Simulation summary

Within HISS, Ag substituting for Pt in Pt2Cu5Ge (Pbam) (1 in 8) is found to have a density of states within about 0.4 eV of the Fermi energy of 0.227 states/eV per atom. Within r2SCAN+SOC, niobium at the platinum position in 1T-PtTe2 (5.56% Nb) is found to have a density of states within about 0.4 eV of the Fermi energy of 0.422 states/eV per atom. Within r2SCAN+SOC, monoclinic Sn2Mo2S7Te (Cm) is found to have a density of states within about 0.4 eV of the Fermi energy of 0.381 states/eV per atom. Within PBEsol, carbon at the oxygen position in tetragonal ZrTi2PdO (I4/mcm) (1 in 6) is found to have a density of states within about 0.4 eV of the Fermi energy of 0.810 states/eV per atom. orthorhombic CaMgZnGe2 (F222) was studied in HSE06, where its density of states within about 0.4 eV of the Fermi energy equals 0.252 states/eV per atom. Within r²SCAN, monoclinic Ta5W2VC8 (Cm) is found to have a density of states within about 0.4 eV of the Fermi energy of 0.334 states/eV per atom. tetragonal RuSn2 (I4/mcm) was studied in PBEsol, where its density of states within about 0.4 eV of the Fermi energy equals 0.681 states/eV per atom. A neutral palladium monovacancy (site 3 of 5) in orthorhombic BaCaPd10 (Pmmm) (24-atom cell) was studied in PBEsol, where its density of states within about 0.4 eV of the Fermi energy equals 0.872 states/eV per atom. Within r2SCAN+SOC, calcium at the nickel position in L12 Ni3Sn (Pm-3m) (16.7% Ca) is found to have a density of states within about 0.4 eV of the Fermi energy of 0.746 states/eV per atom. Within HSE06, orthorhombic Ce4Cu3PtIn2 (Amm2) (remark: doubtful: the average over energy may be far from the value at the Fermi level itself, and can even change the other way) is found to have a density of states within about 0.4 eV of the Fermi energy of 1.314 states/eV per atom. Nitrogen at the carbon position (next to 5 Al) in rhombohedral Al4Zr2C5 (R-3m) (1 in 15) was studied in TM, where its density of states within about 0.4 eV of the Fermi energy equals 0.108 states/eV per atom. A neutral H interstitial in Cu3BiO4 (Pm-3n) (32-atom cell) was studied in r²SCAN, where its density of states within about 0.4 eV of the Fermi energy equals 0.376 states/eV per atom. Within BEEF-vdW, tetragonal Ba3Cu2Fe2O5Se2 (I4/mmm) (remark: not the ground state) is found to have a density of states within about 0.4 eV of the Fermi energy of 0.386 states/eV per atom, a spin polarization P close to the Fermi level of -22.49 % and a highest spin magnetic moment among all atomic sites of 3.356 μB. Nickel at the zinc position (4-fold site) in tetragonal CaZn3Al (I4mm) (1 in 15) was studied in PBEsol, where its density of states within about 0.4 eV of the Fermi energy equals 0.440 states/eV per atom. Lithium at the gallium position (site 1 of 5) in triclinic ZnIn4Ga5 (P1) (1 in 15) was studied in HSE06, where its density of states within about 0.4 eV of the Fermi energy equals 0.352 states/eV per atom. trigonal Ta5Mo4 (P-3m1) was studied in r²SCAN, where its density of states within about 0.4 eV of the Fermi energy equals 0.786 states/eV per atom. A neutral palladium monovacancy (10-fold site) in hexagonal ScPdSn (P-62c) (36-atom cell) was studied in HSE03, where its density of states within about 0.4 eV of the Fermi energy equals 0.342 states/eV per atom. Neutral boron in an interstitial position in tetragonal HfCoAl2 (P4/mmm) (32-atom cell) was studied in PBEsol, where its density of states within about 0.4 eV of the Fermi energy equals 0.605 states/eV per atom and its highest spin magnetic moment among all atomic sites equals 0.254 μB. Within r²SCAN, tungsten at the tantalum position (14-fold site) in tetragonal Ta3Cu2 (I4/mmm) (16.7% W) is found to have a density of states within about 0.4 eV of the Fermi energy of 0.489 states/eV per atom. A neutral hafnium interstitial in rhombohedral Hf2Ta2C3 (R3m) (28-atom cell) was studied in r²SCAN (remark: doubtful: the average over energy may be far from the value at the Fermi level itself, and can even change the other way), where its density of states within about 0.4 eV of the Fermi energy equals 0.396 states/eV per atom. Nb substituting for Ti in Zr3TiWSi3 (P-6c2) (1 in 4) was studied in r²SCAN, where its density of states within about 0.4 eV of the Fermi energy equals 0.550 states/eV per atom. Within r2SCAN+D3(BJ)-ATM+SOC, tetragonal La2Pd3CuAl4 (P-4m2) is found to have a density of states within about 0.4 eV of the Fermi energy of 0.681 states/eV per atom. Oxygen at the nitrogen position (site 2 of 2) in orthorhombic Nb4Cr4CN3 (Amm2) (1 in 6) was studied in PBEsol, where its density of states within about 0.4 eV of the Fermi energy equals 0.406 states/eV per atom. A neutral indium monovacancy (next to 3 Cu, 6 In and 2 Ni) in trigonal NiCuIn3 (P3m1) (30-atom cell) was studied in optPBE-vdW (remark: doubtful), where its density of states within about 0.4 eV of the Fermi energy equals 0.322 states/eV per atom. Within r²SCAN, cobalt at the iridium position in rhombohedral LaIrAl2 (R3m) (1 in 16) is found to have a density of states within about 0.4 eV of the Fermi energy of 0.645 states/eV per atom. Chlorine at the oxygen position (4-fold site) in GdFeO3-type LaTiO3 (1 in 24) was studied in r²SCAN, where its density of states within about 0.4 eV of the Fermi energy equals 0.509 states/eV per atom. Barium at the lanthanum position in infinite-layer LaNiO2 (1 in 8) was studied in optB86b-vdW+SOC, where its density of states within about 0.4 eV of the Fermi energy equals 0.291 states/eV per atom and its maximum magnitude of the site-projected orbital moment equals 0.036 μB. Manganese at the cobalt position (site 1 of 7) in trigonal Ru5Co7 (P3m1) (4.76% Mn) was studied in r²SCAN, where its density of states within about 0.4 eV of the Fermi energy equals 0.990 states/eV per atom, its spin polarization P close to the Fermi level equals -26.30 %, its M_tot per cell equals 37.73 μB and its highest spin magnetic moment among all atomic sites equals 3.499 μB. Cobalt at the ruthenium position (14-fold site) in orthorhombic Ru6GeSi5 (Pmmm) (1 in 12) was studied in r²SCAN, where its density of states within about 0.4 eV of the Fermi energy equals 0.267 states/eV per atom. Nickel at the titanium position in NiAs-type TiSe (P6_3/mmc) (1 in 18) was studied in AM05, where its density of states within about 0.4 eV of the Fermi energy equals 0.777 states/eV per atom. A neutral magnesium-on-rhodium antisite defect in orthorhombic MgRhIn2 (Cmcm) (24-atom cell) was studied in BEEF-vdW, where its density of states within about 0.4 eV of the Fermi energy equals 0.397 states/eV per atom. Rhenium at the nickel position in trigonal Ni2In3 (P-3m1) (1 in 12) was studied in HSE06, where its density of states within about 0.4 eV of the Fermi energy equals 0.306 states/eV per atom.